DFT results

TaWB (space group Cmcm) was studied in r2SCAN, where its resistivity–mean free path product along the worst axis equals 16.8 ×10⁻¹⁶ Ω m².
Within r2SCAN, the Nb-V-Mo compound Nb5V2Mo4 (space group C2/m) is found to have a resistivity–mean free path product along the worst axis of 8.91 ×10⁻¹⁶ Ω m².
Within r2SCAN, Mn5As (manganese arsenide) (space group Cmmm) is found to have a resistivity–mean free path product along the worst axis of 31.5 ×10⁻¹⁶ Ω m² and a current spin polarization of -6 %.
Within r2SCAN, Ni3AuSi6 (space group R-3m) is found to have a resistivity–mean free path product along the worst axis of 62.3 ×10⁻¹⁶ Ω m².
Pt9CuSb2 (platinum copper antimonide) (space group P4/mmm) was studied in r2SCAN, where its resistivity–mean free path product along the worst axis equals 30.3 ×10⁻¹⁶ Ω m².
Ba4Ge2O (space group P2_1/m) was studied in r2SCAN, where its resistivity–mean free path product along the worst axis equals 437 ×10⁻¹⁶ Ω m².
Within r2SCAN, the V-Rh-Pt compound VRh2Pt (space group P4/mmm) is found to have a resistivity–mean free path product along the worst axis of 9.09 ×10⁻¹⁶ Ω m².
Within r2SCAN, HfZrAu2Ge4 (hafnium zirconium gold germanide) (space group P4mm) is found to have a resistivity–mean free path product along the worst axis of 17.7 ×10⁻¹⁶ Ω m².
Within r2SCAN, the Ca-Zn-Sn compound Ca2ZnSn3 (space group P6_3/mmc) is found to have a resistivity–mean free path product along the worst axis of 121 ×10⁻¹⁶ Ω m².
Within r2SCAN, the Sc-Mg-Cu compound Sc6MgCu5 (space group Cmmm) is found to have a resistivity–mean free path product along the worst axis of 13.5 ×10⁻¹⁶ Ω m².
Sc5ZrN6 (scandium zirconium nitride) (space group C2/m) was studied in r2SCAN, where its resistivity–mean free path product along the worst axis equals 23.0 ×10⁻¹⁶ Ω m².
Within r²SCAN+rVV10, GeTe3 (space group Pmm2) is found to have a resistivity–mean free path product along the worst axis of 14.5 ×10⁻¹⁶ Ω m².